First-principles data

compound  space group  system  functional  result
CuNbF6  No. 225  (111) surface plane, terminated by a half-occupied layer of Cu over 3 F  DFT-r2SCAN  outer atoms move out from slab middle (Cu) -1.30 Å
KSn2Br5  I4/mcm  (001) surface, ending in half a plane of Sn2Br over 2 Br  r²SCAN+rVV10  outer atoms move out from slab middle (Sn) -0.21 Å; outer atoms move out from slab middle (Br) 0.76 Å
Co3Ni4  No. 139  (101) surface plane, terminated by Ni over Co, Ni, Co, Ni and Co  DFT-r2SCAN  outer atoms move out from slab middle (Ni) -0.10 Å
AgMgSn2Te4  No. 10  (001) surface plane, terminated by a half-occupied layer of MgSn over Te  r²SCAN+rVV10  outer atoms move out from slab middle (Mg) -2.25 Å; outer atoms move out from slab middle (Sn) -0.01 Å
AgAlSe2  R-3m  (01-15) surface, ending in half a plane of Ag over Se  DFT-r2SCAN  outer atoms move out from slab middle (Ag) -1.54 Å
Mg4Rh3Cu  No. 139  (101) surface plane, terminated by a half-occupied layer of Cu over Mg  DFT-r2SCAN  outer atoms move out from slab middle (Cu) -0.43 Å
MgMo2O5  No. 63  (100) surface plane, terminated by a half-occupied layer of MgMo2O5 over MgMo2O5  r²SCAN+U  outer atoms move out from slab middle (Mg) -0.16 Å; outer atoms move out from slab middle (Mo) -0.02 Å
BaSb2F8  C2/m  (100) surface, ending in F over Sb  r²SCAN+rVV10  outer atoms move out from slab middle (F) 0.06 Å